First-principles data

compound & symmetry & case & theory & remark & result \\
\hline
Sn adatom on free-standing single-layer 1H-MoS$_{2}$ containing three empty S columns about one ring & - & - & HSE06+rVV10 on r²SCAN+rVV10 geometries & the same calculation in r2SCAN+rVV10 missed its lab check & binding energy (at its deepest site, against the free atom, positive if bound) 4.64 eV; energy relative to the free atom (at the transition state for passing through) -3.43 eV; energy relative to an adatom on the pristine sheet (at its deepest site) -3.48 eV; energy relative to an adatom on the pristine sheet (at the transition state for passing through) -2.28 eV \\
lone gold (Au) atom on free-standing pristine monolayer h-BN, lattice stretched 2% in both in-plane directions & - & - & r²SCAN+rVV10 & this method missed its lab check & binding energy (at its deepest site, against the free atom, positive if bound) 0.58 eV; energy relative to the free atom (at the transition state for passing through) 7.42 eV; energy relative to bulk Au (at its deepest site) 3.24 eV; energy relative to bulk Au (at the transition state for passing through) 11.24 eV \\
one Sn atom on suspended single-layer 1H-WS$_{2}$ with one O substituting for S on the upper side & - & - & r²SCAN+rVV10 & this method missed its lab check & binding energy (at its deepest site, against the free atom, positive if bound) 1.06 eV; energy relative to the free atom (at the transition state for passing through) 5.83 eV; energy relative to bulk Sn (at its deepest site) 2.33 eV; energy relative to bulk Sn (at the transition state for passing through) 9.22 eV; energy relative to an adatom on the pristine sheet (at its deepest site) -0.05 eV; energy relative to an adatom on the pristine sheet (at the transition state for passing through) 6.85 eV \\
one Cs atom on free-standing graphene with a trivacancy & - & - & RPBE on r²SCAN+rVV10 geometries & the same calculation in r2SCAN+rVV10 missed its lab check & binding energy (at its deepest site, against the free atom, positive if bound) 2.25 eV; energy relative to the free atom (at the transition state for passing through) 4.06 eV; energy relative to an adatom on the pristine sheet (at its deepest site) -1.15 eV; energy relative to an adatom on the pristine sheet (at the transition state for passing through) 5.15 eV \\
Pt single atom on defective free-standing graphene with one C vacancy & - & - & rev-vdW-DF2 on r²SCAN+rVV10 geometries & the same calculation in r2SCAN+rVV10 missed its lab check & binding energy (at its deepest site, against the free atom, positive if bound) 7.41 eV; energy relative to the free atom (at the transition state for passing through) -4.18 eV; energy relative to an adatom on the pristine sheet (at its deepest site) -5.55 eV; energy relative to an adatom on the pristine sheet (at the transition state for passing through) -2.33 eV \\
one Sb atom on unsupported monolayer h-BN with one missing N atom & - & - & r²SCAN+rVV10 & this method missed its lab check & binding energy (at its deepest site, against the free atom, positive if bound) 4.30 eV; energy relative to the free atom (at the transition state for passing through) 2.33 eV; energy relative to bulk Sb (at its deepest site) -1.51 eV; energy relative to bulk Sb (at the transition state for passing through) 5.12 eV; energy relative to an adatom on the pristine sheet (at its deepest site) -4.13 eV; energy relative to an adatom on the pristine sheet (at the transition state for passing through) 2.49 eV \\
Ti on free-standing pristine graphene under +2% biaxial strain (tensile) & - & - & r²SCAN+rVV10 & this method missed its lab check & binding energy (at its deepest site, against the free atom, positive if bound) 1.71 eV; energy relative to the free atom (at the transition state for passing through) 4.74 eV; energy relative to bulk Ti (at its deepest site) 3.16 eV; energy relative to bulk Ti (at the transition state for passing through) 9.61 eV \\
one Cu atom adsorbed on 4% biaxially tensile-strained free-standing pristine monolayer 1H-MoS$_{2}$ & - & - & HSE06+rVV10 on r²SCAN+rVV10 geometries & the same calculation in r2SCAN+rVV10 missed its lab check & binding energy (at its deepest site, against the free atom, positive if bound) 1.99 eV; energy relative to the free atom (at the transition state for passing through) 0.62 eV \\
one Cr atom on free-standing graphene with a single C vacancy, at 2% biaxial tension & - & - & HSE06+rVV10 on r²SCAN+rVV10 geometries & the same calculation in r2SCAN+rVV10 missed its lab check & binding energy (at its deepest site, against the free atom, positive if bound) 6.25 eV; energy relative to the free atom (at the transition state for passing through) -3.66 eV \\
isolated Y atom on free-standing monolayer 1H-MoS$_{2}$ containing a tilt grain boundary of misorientation angle 21.8° made of 5- and 7-membered rings with Mo-Mo homoelemental bonds & - & - & rev-vdW-DF2 on r²SCAN+rVV10 geometries & the same calculation in r2SCAN+rVV10 missed its lab check & binding energy (at its deepest site, against the free atom, positive if bound) 6.25 eV; energy relative to the free atom (at the transition state for passing through) -2.14 eV; energy relative to an adatom on the pristine sheet (at its deepest site) -3.71 eV; energy relative to an adatom on the pristine sheet (at the transition state for passing through) 0.39 eV \\
Mo on free-standing pristine graphene under +4% biaxial strain (tensile) & - & - & HSE06+rVV10 on r²SCAN+rVV10 geometries & the same calculation in r2SCAN+rVV10 missed its lab check & binding energy (at its deepest site, against the free atom, positive if bound) 0.43 eV; energy relative to the free atom (at the transition state for passing through) 4.78 eV \\
one W atom on free-standing monolayer 1H-MoS2 with three empty S columns about one ring & - & - & rev-vdW-DF2 on r²SCAN+rVV10 geometries & the same calculation in r2SCAN+rVV10 missed its lab check; a lower state that displaces an atom of the sheet isn't counted & binding energy (at its deepest site, against the free atom, positive if bound) 7.90 eV; energy relative to an adatom on the pristine sheet (at its deepest site) -5.76 eV \\
free-standing h-BN monolayer with one B vacancy and one Mo adatom, at 4% biaxial tensile strain & - & - & HSE06+rVV10 on r²SCAN+rVV10 geometries & the same calculation in r2SCAN+rVV10 missed its lab check & binding energy (at its deepest site, against the free atom, positive if bound) 9.73 eV; energy relative to the free atom (at the transition state for passing through) -8.78 eV; energy relative to an adatom on the pristine sheet (at its deepest site) -9.48 eV; energy relative to an adatom on the pristine sheet (at the transition state for passing through) -8.53 eV \\
Al adatom on free-standing single-layer 1H-MoS$_{2}$ containing three empty S columns about one ring & - & - & rev-vdW-DF2 on r²SCAN+rVV10 geometries & the same calculation in r2SCAN+rVV10 missed its lab check & binding energy (at its deepest site, against the free atom, positive if bound) 3.99 eV; energy relative to the free atom (at the transition state for passing through) -2.79 eV; energy relative to an adatom on the pristine sheet (at its deepest site) -2.49 eV; energy relative to an adatom on the pristine sheet (at the transition state for passing through) -1.30 eV \\
copper & Fm$\bar{3}$m, cubic & interstitial C paired with interstitial N, 108 atoms in the defect-free supercell & RPBE on rescaled r²SCAN geometries & not checked against measurements & binding energy (of the most stable configuration found, positive if they attract) 0.130 eV \\
single Sc adatom on freestanding single-layer h-BN with an B-centred tetravacancy (central B and its three neighbours removed) & - & - & r²SCAN+rVV10 & this method missed its lab check & binding energy (at its deepest site, against the free atom, positive if bound) 2.99 eV; energy relative to bulk Sc (at its deepest site) 1.20 eV; energy relative to an adatom on the pristine sheet (at its deepest site) -2.34 eV \\